amorphous HfO2 with 6.7 OH per 100 Å² of surface, reaction [C6H6N]* + GaMe3 → Me* + [C6H6N]GaMe2 (GaMe3 = trimethylgallium) at a full inhibitor layer of aniline (bound by aniline + OH* → C6H6N* + H2O; 4.2 per nm²), less one molecule per cell,, 1.19 nm² cell, gas at 10 Pa
functional: transition-state theory on HSE06-D3(BJ)//r2SCAN+rVV10
remark: not checked against measurements; from a constrained structure, not a true saddle; one patch of a glass that a learned potential made; the products lie above the transition state; with estimated vibrations
log10 of the forward rate constant from the adsorbed state (s⁻¹) at 250 °C: -3.7

bare TiN(100) surface, reaction Cu(dmap)2 → Cu(dmap)* + dmap* (Cu(dmap)2 = bis(1-dimethylamino-2-propoxo)copper), 1.78 nm² cell, gas at 10 Pa
functional: transition-state theory on optB88-vdW//r2SCAN+rVV10
remark: r2SCAN+rVV10 missed its lab check on sticking probabilities; a higher saddle may lie on the way; a lower path may exist; a structure isn't fully relaxed; the adsorbed molecule has a nearly broken bond; the product can fall back, so it assumes a further step that takes 1 s
lg(r_net / s⁻¹) per site, competing pathways excluded, T = 150 °C: -2.2
lg(r_net / s⁻¹) per site, competing pathways excluded, T = 250 °C: -1.8
lg(r_net / s⁻¹) per site, competing pathways excluded, T = 350 °C: -1.4
lg(r_net / s⁻¹) per site, competing pathways excluded, T = 450 °C: -1.2